Calculated properties

We ran LDA on r²SCAN+rVV10 geometries on a shorted capacitor of wurtzite Ga0.67Sc0.33N (0001) between Al-ended RhAl(001) electrodes (8 cation planes thick, ordered alloy with zigzag chains of the rarer cation, CsCl-type RhAl strained to fit the film, abrupt single-domain model) (remark: not checked against measurements) and found that its out-of-plane internal field E_int in the film (positive if parallel to the polarization) is 6.2 MV/cm.
When a short-circuited RuAl(110)/Hf₀.₅Zr₀.₅O₂(001)/RuAl(110) capacitor with a ferroelectric Pca2_1 film (8 cation planes thick, ordered alloy, CsCl-type RuAl strained to fit the film, abrupt single-domain model, polarization counted from cubic fluorite, with 1/2 O added and 1/2 H added for each outermost cation at its top interface, polarized away from the top interface) is calculated with LDA on r²SCAN+rVV10 geometries (remark: not checked against measurements), the out-of-plane internal field E_int in the film (positive if parallel to the polarization) is 0.5 MV/cm.
When a short-circuited Cr(001)/BaTiO₃(001)/Cr(001) capacitor with a tetragonal P4mm film (16 cation planes thick, ending in TiO2 below and BaO above, bcc Cr strained to fit the film, abrupt single-domain model, polarized away from the top interface) is calculated with PBEsol on r²SCAN+rVV10 geometries (remark: not checked against measurements; carriers spilled into the film in r2SCAN+rVV10, so barriers and fields reflect a pinned band edge, not the interface), the out-of-plane internal field E_int in the film (positive if parallel to the polarization) is 1.5 MV/cm.
We ran RPBE on r²SCAN+rVV10 geometries on a zero-bias junction of FE Hf₀.₅Zr₀.₅O₂(001) (Pca2_1) with Ti-terminated TiN(111) on both sides (8 cation planes thick, ordered alloy, rock-salt TiN strained to fit the film, abrupt single-domain model, polarization counted from cubic fluorite, with La in place of all the outermost cations and 1/2 O removed for each outermost cation at its top interface, polarized toward the top interface) (remark: not checked against measurements; sensitive to spin) and found that its out-of-plane internal field E_int in the film (positive if parallel to the polarization) is 0.5 MV/cm.